Relaxed structures from a DFT study of CH3OH adsorbed on Ru(10-15) precovered with 1.8 acac per nm²

They can include metastable forms and reference structures, such as a clean host or a free molecule. Learned potentials proposed many of the starting structures, and made any amorphous part.

A slab (C16H25O7Ru100), relaxed in rev-vdW-DF2 with the first 50 atoms held:
148
Lattice="14.2115 0 0 -6.4626 11.9131 0 0 0 25" pbc="T T F"
Ru 7.378 0.919 6
Ru 6.086 3.301 6
Ru 4.793 5.684 6
Ru 3.501 8.067 6
Ru 2.208 10.449 6
Ru 0.273 0.148 6.134
Ru -1.02 2.53 6.134
Ru -2.312 4.913 6.134
Ru -3.605 7.296 6.134
Ru -4.897 9.678 6.134
Ru 4.793 1.058 6.803
Ru 3.501 3.441 6.803
Ru 2.208 5.824 6.803
Ru 0.916 8.206 6.803
Ru -0.377 10.589 6.803
Ru 11.899 0.287 6.937
Ru 10.607 2.67 6.937
Ru 9.314 5.053 6.937
Ru 8.022 7.435 6.937
Ru 6.729 9.818 6.937
Ru 2.208 1.198 7.607
Ru 0.916 3.581 7.607
Ru -0.377 5.963 7.607
Ru -1.669 8.346 7.607
Ru -2.962 10.729 7.607
Ru 9.314 0.427 7.741
Ru 8.022 2.81 7.741
Ru 6.729 5.192 7.741
Ru 5.437 7.575 7.741
Ru 4.144 9.957 7.741
Ru -0.377 1.338 8.411
Ru -1.669 3.72 8.411
Ru -2.962 6.103 8.411
Ru -4.254 8.485 8.411
Ru -5.547 10.868 8.411
Ru 6.729 0.567 8.544
Ru 5.437 2.949 8.544
Ru 4.144 5.332 8.544
Ru 2.852 7.714 8.544
Ru 1.559 10.097 8.544
Ru 11.25 1.477 9.214
Ru 9.957 3.86 9.214
Ru 8.665 6.242 9.214
Ru 7.372 8.625 9.214
Ru 6.08 11.008 9.214
Ru 4.144 0.706 9.348
Ru 2.852 3.089 9.348
Ru 1.559 5.471 9.348
Ru 0.267 7.854 9.348
Ru -1.026 10.237 9.348
Ru 8.667 1.62 10.025
Ru 7.383 3.999 10.02
Ru 6.077 6.389 10.021
Ru 4.799 8.774 10.024
Ru 3.505 11.149 9.996
Ru 1.571 0.858 10.124
Ru 0.284 3.239 10.127
Ru -1.014 5.617 10.125
Ru -2.31 7.994 10.122
Ru -3.605 10.379 10.119
Ru 6.052 1.749 10.824
Ru 4.804 4.145 10.751
Ru 3.5 6.53 10.786
Ru 2.213 8.91 10.783
Ru 0.914 11.287 10.797
Ru 13.183 0.975 10.945
Ru 11.887 3.37 10.945
Ru 10.594 5.736 10.925
Ru 9.293 8.138 10.916
Ru 8.002 10.507 10.966
Ru 3.493 1.875 11.637
Ru 2.203 4.275 11.639
Ru -1.697 11.401 11.607
Ru 10.566 1.106 11.726
Ru 9.295 3.491 11.727
Ru 7.973 5.871 11.72
Ru 0.9 6.65 11.657
Ru 6.722 8.266 11.718
Ru -0.4 9.038 11.66
Ru 5.431 10.648 11.738
Ru -0.391 4.44 12.314
Ru -1.692 6.784 12.32
Ru -2.993 9.166 12.311
Ru -4.261 11.53 12.303
Ru 0.883 1.998 12.36
Ru 7.978 1.262 12.47
Ru 6.694 3.653 12.461
Ru 5.37 5.989 12.475
Ru 4.096 8.387 12.474
Ru 2.801 10.782 12.47
Ru 12.561 2.235 13.129
Ru 11.312 4.624 13.148
Ru 9.932 6.931 13.096
Ru 8.745 9.315 13.143
Ru 4.143 3.793 13.228
Ru 1.608 8.603 13.215
Ru 7.443 11.775 13.156
Ru 2.864 6.211 13.275
Ru 0.383 10.879 13.298
Ru 5.4 1.428 13.402
O 0.657 1.357 14.443
H -2.035 9.853 14.665
H 0.988 3.941 14.848
H 7.128 6.493 14.814
O 6.344 11.32 14.848
C -0.324 2.227 14.879
H 8.159 4.799 14.861
O -0.262 11.857 15.03
C 10.192 5.551 15.138
C 8.882 7.786 15.138
O 9 9.117 15.14
H 3.703 11.508 15.115
O 4.214 3.616 15.219
O 11.403 4.992 15.161
C 10.101 7 15.23
C -1.602 11.904 15.178
C 12.129 0.407 15.303
C 4.239 1.247 15.33
H 3.144 1.283 15.323
C 12.59 1.754 15.313
H 9.373 3.583 15.286
H -3.431 10.758 15.341
C 4.973 2.49 15.377
O 3.059 5.992 15.428
H 6.806 8.142 15.392
C -2.343 10.627 15.392
C 0.232 3.481 15.505
C 9.052 4.617 15.473
C 7.492 7.288 15.481
H -3.188 7.536 15.477
H 3.57 5.153 15.599
H -0.563 4.21 15.713
C 10.795 0.064 15.896
H 11.979 2.483 15.851
H 6.74 3.577 15.885
H 4.562 7.332 16.03
H 2.87 7.909 16.133
H 6.855 1.823 16.233
C 6.192 2.696 16.236
H 10.274 0.94 16.3
C 3.531 7.048 16.289
H -2.085 10.25 16.399
H 0.734 3.216 16.454
H 8.782 4.724 16.539
H 7.471 6.913 16.52
H 4.474 11.225 16.689
H 5.86 2.889 17.274
H 3.474 6.713 17.335

A slab (C16H25O7Ru100), relaxed in rev-vdW-DF2 with the first 50 atoms held:
148
Lattice="14.2115 0 0 -6.4626 11.9131 0 0 0 25" pbc="T T F"
Ru 7.378 0.919 6
Ru 6.086 3.301 6
Ru 4.793 5.684 6
Ru 3.501 8.067 6
Ru 2.208 10.449 6
Ru 0.273 0.148 6.134
Ru -1.02 2.53 6.134
Ru -2.312 4.913 6.134
Ru -3.605 7.296 6.134
Ru -4.897 9.678 6.134
Ru 4.793 1.058 6.803
Ru 3.501 3.441 6.803
Ru 2.208 5.824 6.803
Ru 0.916 8.206 6.803
Ru -0.377 10.589 6.803
Ru 11.899 0.287 6.937
Ru 10.607 2.67 6.937
Ru 9.314 5.053 6.937
Ru 8.022 7.435 6.937
Ru 6.729 9.818 6.937
Ru 2.208 1.198 7.607
Ru 0.916 3.581 7.607
Ru -0.377 5.963 7.607
Ru -1.669 8.346 7.607
Ru -2.962 10.729 7.607
Ru 9.314 0.427 7.741
Ru 8.022 2.81 7.741
Ru 6.729 5.192 7.741
Ru 5.437 7.575 7.741
Ru 4.144 9.957 7.741
Ru -0.377 1.338 8.411
Ru -1.669 3.72 8.411
Ru -2.962 6.103 8.411
Ru -4.254 8.485 8.411
Ru -5.547 10.868 8.411
Ru 6.729 0.567 8.544
Ru 5.437 2.949 8.544
Ru 4.144 5.332 8.544
Ru 2.852 7.714 8.544
Ru 1.559 10.097 8.544
Ru 11.25 1.477 9.214
Ru 9.957 3.86 9.214
Ru 8.665 6.242 9.214
Ru 7.372 8.625 9.214
Ru 6.08 11.008 9.214
Ru 4.144 0.706 9.348
Ru 2.852 3.089 9.348
Ru 1.559 5.471 9.348
Ru 0.267 7.854 9.348
Ru -1.026 10.237 9.348
Ru 8.672 1.623 10.017
Ru 7.387 4.007 10.025
Ru 6.083 6.387 10.021
Ru 4.796 8.774 10.021
Ru 3.498 11.145 10.009
Ru 1.571 0.858 10.127
Ru 0.282 3.239 10.132
Ru -1.011 5.617 10.124
Ru -2.302 8.002 10.114
Ru -3.606 10.376 10.116
Ru 6.067 1.764 10.777
Ru 4.782 4.138 10.782
Ru 3.495 6.522 10.791
Ru 2.207 8.907 10.796
Ru 0.912 11.284 10.78
Ru 13.177 0.976 10.949
Ru 11.889 3.367 10.945
Ru 9.304 8.124 10.947
Ru 10.587 5.754 10.953
Ru 8.004 10.505 10.956
Ru 3.486 1.895 11.63
Ru -1.697 11.394 11.602
Ru 10.566 1.102 11.726
Ru 9.29 3.497 11.727
Ru 2.204 4.266 11.668
Ru 7.991 5.876 11.724
Ru 0.891 6.659 11.661
Ru 6.712 8.261 11.712
Ru -0.381 9.054 11.664
Ru 5.424 10.645 11.734
Ru -0.431 4.447 12.326
Ru -1.687 6.8 12.322
Ru -2.983 9.159 12.322
Ru -4.271 11.504 12.308
Ru 0.884 1.99 12.363
Ru 7.944 1.239 12.466
Ru 6.699 3.638 12.461
Ru 5.369 5.981 12.488
Ru 4.076 8.391 12.478
Ru 2.774 10.77 12.481
Ru 12.552 2.232 13.149
Ru 11.299 4.608 13.115
Ru 10.032 6.973 13.148
Ru 8.724 9.328 13.106
Ru 7.448 11.751 13.149
Ru 2.908 6.209 13.227
Ru 5.435 1.414 13.269
Ru 4.17 3.825 13.336
Ru 1.605 8.563 13.291
Ru 0.327 11.018 13.291
O 0.664 1.341 14.438
O 10.35 5.575 14.819
O 8.889 7.981 14.763
C -0.327 2.192 14.882
H 0.955 3.93 14.878
O 6.401 11.264 14.872
H 6.143 7.952 15.028
H -2.589 9.55 14.972
H 3.719 11.511 15.068
C 4.426 0.843 15.218
H 3.339 0.979 15.215
O 4.392 3.231 15.203
H -0.828 7.191 15.207
C 12.162 0.339 15.322
C 12.599 1.691 15.327
C 5.181 2.106 15.252
O 0.8 8.521 15.341
O -0.382 10.97 15.277
C -1.615 11.417 15.391
C 0.224 3.435 15.539
H 0.256 9.351 15.458
H 9.593 3.142 15.553
C 8.092 7.359 15.584
H 6.99 3.14 15.722
C 9.467 5.259 15.725
C -2.633 10.368 15.721
H -0.581 4.145 15.78
H 0.736 6.514 15.762
C 0.066 7.38 15.828
H -3.657 10.76 15.751
H 11.991 2.39 15.902
C 6.81 8.042 15.911
C 4.363 11.88 15.892
H 7.062 1.377 16.04
C 6.425 2.271 16.088
C 8.401 6.087 16.096
H 6.964 9.121 16.062
C 9.648 3.91 16.346
H 10.323 0.808 16.385
H 0.75 3.152 16.469
H 4.484 11.044 16.596
H -2.383 9.924 16.7
H 10.653 3.851 16.795
H 7.707 5.682 16.832
H 6.307 7.592 16.776
H -0.224 7.554 16.876
H 6.139 2.455 17.141
H 8.899 3.7 17.117

A slab (C16H25O7Ru100), relaxed in rev-vdW-DF2 with the first 50 atoms held:
148
Lattice="14.2115 0 0 -6.4626 11.9131 0 0 0 25" pbc="T T F"
Ru 7.378 0.919 6
Ru 6.086 3.301 6
Ru 4.793 5.684 6
Ru 3.501 8.067 6
Ru 2.208 10.449 6
Ru 0.273 0.148 6.134
Ru -1.02 2.53 6.134
Ru -2.312 4.913 6.134
Ru -3.605 7.296 6.134
Ru -4.897 9.678 6.134
Ru 4.793 1.058 6.803
Ru 3.501 3.441 6.803
Ru 2.208 5.824 6.803
Ru 0.916 8.206 6.803
Ru -0.377 10.589 6.803
Ru 11.899 0.287 6.937
Ru 10.607 2.67 6.937
Ru 9.314 5.053 6.937
Ru 8.022 7.435 6.937
Ru 6.729 9.818 6.937
Ru 2.208 1.198 7.607
Ru 0.916 3.581 7.607
Ru -0.377 5.963 7.607
Ru -1.669 8.346 7.607
Ru -2.962 10.729 7.607
Ru 9.314 0.427 7.741
Ru 8.022 2.81 7.741
Ru 6.729 5.192 7.741
Ru 5.437 7.575 7.741
Ru 4.144 9.957 7.741
Ru -0.377 1.338 8.411
Ru -1.669 3.72 8.411
Ru -2.962 6.103 8.411
Ru -4.254 8.485 8.411
Ru -5.547 10.868 8.411
Ru 6.729 0.567 8.544
Ru 5.437 2.949 8.544
Ru 4.144 5.332 8.544
Ru 2.852 7.714 8.544
Ru 1.559 10.097 8.544
Ru 11.25 1.477 9.214
Ru 9.957 3.86 9.214
Ru 8.665 6.242 9.214
Ru 7.372 8.625 9.214
Ru 6.08 11.008 9.214
Ru 4.144 0.706 9.348
Ru 2.852 3.089 9.348
Ru 1.559 5.471 9.348
Ru 0.267 7.854 9.348
Ru -1.026 10.237 9.348
Ru 8.67 1.625 10.024
Ru 7.388 4.005 10.018
Ru 6.081 6.387 10.017
Ru 4.794 8.774 10.017
Ru 3.501 11.15 10.002
Ru 1.572 0.855 10.133
Ru 0.282 3.239 10.131
Ru -1.008 5.616 10.128
Ru -2.305 7.998 10.119
Ru -3.604 10.383 10.123
Ru 6.07 1.755 10.792
Ru 4.792 4.144 10.763
Ru 3.499 6.529 10.787
Ru 2.206 8.912 10.789
Ru 0.907 11.287 10.787
Ru 13.179 0.978 10.942
Ru 11.886 3.366 10.945
Ru 10.603 5.751 10.939
Ru 9.3 8.139 10.937
Ru 7.996 10.506 10.959
Ru 3.483 1.878 11.631
Ru 2.2 4.275 11.648
Ru -1.692 11.401 11.61
Ru 10.562 1.108 11.726
Ru 9.295 3.502 11.734
Ru 7.99 5.883 11.722
Ru 0.906 6.652 11.66
Ru 6.711 8.266 11.705
Ru -0.386 9.056 11.669
Ru 5.424 10.643 11.733
Ru -0.421 4.436 12.324
Ru -1.646 6.787 12.316
Ru -2.986 9.191 12.315
Ru -4.289 11.502 12.32
Ru 0.884 1.993 12.367
Ru 6.711 3.644 12.448
Ru 7.966 1.248 12.468
Ru 5.385 6.005 12.461
Ru 4.095 8.397 12.468
Ru 2.778 10.78 12.478
Ru 12.565 2.229 13.135
Ru 11.288 4.616 13.145
Ru 10.029 7.006 13.12
Ru 8.72 9.28 13.143
Ru 7.421 11.772 13.145
Ru 4.162 3.788 13.231
Ru 1.623 8.591 13.229
Ru 5.399 1.448 13.305
Ru 2.884 6.209 13.278
Ru 0.352 10.943 13.339
O 0.633 1.299 14.449
H 7.134 6.148 14.783
H -2.231 9.943 14.761
O 6.287 11.29 14.807
C -0.339 2.17 14.901
H 0.955 3.905 14.937
C 8.923 7.326 15.015
O 8.356 8.562 14.955
H -0.762 6.082 15.141
H 3.653 11.481 15.075
O 4.614 3.653 15.188
O 11.035 4.972 15.171
C 12.079 0.375 15.276
C 12.558 1.716 15.306
C 5.363 2.503 15.286
C -2.919 6.256 15.306
C -3.864 7.323 15.28
H -3.465 11.111 15.34
O -0.144 11.458 15.256
C -1.415 11.859 15.28
C 4.595 1.287 15.378
H 3.507 1.411 15.418
H 7.316 3.414 15.37
H 8.544 5.255 15.444
O 3.346 6.073 15.423
C 8.011 6.214 15.448
H -3.442 8.304 15.506
C -2.429 10.765 15.472
C 0.246 3.374 15.591
H 3.878 5.244 15.557
H -1.318 7.702 15.645
C -1.513 6.625 15.731
H 4.952 7.419 15.664
C 10.74 0.038 15.859
H 7.261 1.72 15.947
H 11.954 2.441 15.858
C 6.718 2.674 15.92
H -0.546 4.059 15.912
H 3.313 8.031 16.047
C 3.984 7.167 16.125
H 10.219 0.918 16.255
H 0.802 3.032 16.484
H 7.656 6.426 16.474
H -2.312 10.365 16.495
H 4.41 11.201 16.655
H -1.393 6.33 16.788
H 6.584 3.041 16.955
H 4.119 6.886 17.18
